Simulation summary

At the DFT (r2SCAN) level, BaIr2Sn2 (#139) (remark: doubtful: it includes the strain energy of another functional's geometry) shows a formation energy of -0.46 eV atom⁻¹.
According to DFT (PBEsol), SrCuSb (11-20) (#194) (6.7 Å thick film) has a calculated direct band gap of 0.286 eV.
According to DFT (r2SCAN), Al6As5N (#157) has a formation energy of -0.69 eV atom⁻¹.
According to r2SCAN+rVV10, the (11-20) surface of ZrNbAlC (P-6m2) (6.3 Å film) has a density of states within about 0.2 eV of the Fermi energy of 0.588 states/eV per atom.
At the DFT (r2SCAN) level, Ta4Ir (I4/m) shows an a-axis lattice constant of 7.183 Å and a lattice parameter c of 3.326 Å.
According to M06-HF, ScIn2Ga4AlAs8 (#6) has a calculated E_g of 5.49 eV.
According to HISS, the (010) surface of Pd5Se (C2/m) (10.8 Å film) has a density of states within about 0.2 eV of the Fermi energy of 0.493 states/eV per atom.
At the BEEF-vdW level, a neutral In-on-Au antisite (site 1 of 5) in Au12CuIn3 (P4/mmm) (32-atom cell) (remark: doubtful) shows a density of states within about 0.4 eV of the Fermi energy of 0.342 states/eV per atom.
According to hybrid DFT (HSE06), BaPbSr2Hf2S8 (#38) (remark: doubtful: the cell and its end members may not have kept one structure) has an alloy formation enthalpy from the Cmmm parent compounds BaSrHfS4 and PbSrHfS4 of -3.136 meV/atom.
At the vdW-DF-cx level, ScPt2Si (#63) shows a density of states within about 0.2 eV of the Fermi energy of 0.289 states/eV per atom.
According to DFT-LDA, VCr (111) (#227) (13.3 Å thick film) has a workfunction of 4.13 eV.
According to DFT (PBEsol), a neutral Ir-on-Ni antisite (5-fold site) in La2Ni3IrGe4 (P4mm) (30-atom cell, from the pure elements) has a formation energy E_f of -0.05 eV.